Simulation summary

Calculations on tetragonal BiLi₂Rh₂TlZr₂ (space group I4̄2d, #122) with r2SCAN meta-GGA yield a calculated energy gap of 1.3 eV.

Calculations on HfNb3O6 (space group R-3) (temperature: 300, grain: 50, mass of: Hf, mass: 48.0) with Boltzmann equation in r²SCAN, with Hf's mass set to 48 yield an average lattice thermal conductivity at 300 K (BTE, r2SCAN) with the atomic mass of one element changed of 14.72 W m-1 K-1, a lattice thermal conductivity along the most conductive direction at 300 K (BTE, r2SCAN, atomic mass of one element changed) of 16.30 W m-1 K-1, a r2SCAN BTE phonon thermal conductivity κ_ph in the direction of poorest heat conduction at 300 K, with one element assigned a different mass of 13.94 W m-1 K-1, a κ_L,max/κ_L,min at 300 K (r²SCAN, BTE, mass of one element modified) of 1.17, an orientationally averaged lattice thermal conductivity κ_l at 300 K with monoisotopic elements and mass substitution on one species (Peierls–Boltzmann equation, r2SCAN) of 14.73 W m-1 K-1 and a r²SCAN BTE mode-averaged phonon linewidth normalized by frequency at 300 K with mass substitution on one element of 0.86 %.

With r²SCAN+rVV10, we obtain for ScSe2S (space group Cmcm) an enthalpy of formation of -1.2 eV per atom.

With r²SCAN+rVV10, we obtain for rhombohedral Pt₄S₆Sn (space group R3̄m, #166) an enthalpy of formation of -0.4 eV per atom.

With r²SCAN+rVV10, we obtain for tetragonal BiInSn (space group I4₁md, #109) a bulk elastic modulus of 52 GPa.

Experimentally, CuNb2O6 (phase not stated) has a density of 5.6 g/cm³. Calculations on monoclinic copper niobate (space group P2₁/c, #14) with r²SCAN+U yield a ρ of 5.57 g cm⁻³ and a decomposition energy (negative if stable) of -8 meV atom⁻¹.

With HSE06 hybrid DFT, we obtain for cubic LaLi₃Nb₂O₁₂Ti₂ (space group Pn3̄, #201) a cell volume per atom of 11 Å³ per atom.

With r²SCAN+rVV10, harmonic, we obtain for cubic ordered InAs₀.₂₅P₀.₇₅ (space group P4̄3m, #215) a lowest zone-center optical phonon frequency from r2SCAN (imaginary modes shown as negative) of 61 cm-1, an ω_max(Γ) (r2SCAN, no LO-TO splitting) of 320 cm-1, a lowest cell-doubling phonon frequency (r2SCAN, negative if imaginary) of 48 cm-1, a softest unstable phonon frequency calculated with the r2SCAN functional (negative, or 0 if there is none) of 0 cm-1, a highest frequency in the r²SCAN phonon dispersion of 338 cm-1 and an avg. phonon freq. (DFT, r2SCAN) of 192 cm-1.

Calculations on hexagonal C₂ScW (space group P6₃/mmc, #194) with r2SCAN meta-GGA yield a root-mean-square band velocity at E_F of 3.17 10⁵ m/s, a plasma frequency for light polarized along a of 4.63 eV, an intraband plasma frequency for b-axis polarisation of 4.63 eV and a Drude plasma frequency for E ∥ c of 3.24 eV.

Calculations on orthorhombic silver aluminum diselenide (AgAlSe₂) (space group Pna2₁, #33) with r²SCAN+rVV10 yield an enthalpy of formation of -0.7 eV per atom.

Calculations on monoclinic CoFeSi₂ (space group P2₁, #4) with G₀W₀@PBEsol yield a PBEsol+G0W0 quasiparticle lifetime of electrons 2 eV above the Fermi level of 5.7 fs, an electron λ_inel (2 eV, G₀W₀ on PBEsol) of 1.7 nm, an electron λ_inel (5 eV, G₀W₀ on PBEsol) of 1.7 nm, a G0W0/PBEsol hot-hole lifetime at 2 eV of 3.2 fs, an inelastic mean free path λ_h for holes at 2 eV from one-shot GW with a PBEsol starting point of 0.5 nm and a ratio of majority-spin to minority-spin electron inelastic mean free paths at 2 eV (G0W0 on PBEsol) of 2.1.

Calculations on monoclinic CaCo₆O₁₂ (space group C2/c, #15) with r²SCAN+U yield a net magnetic moment μ of 0.0 μB/atom.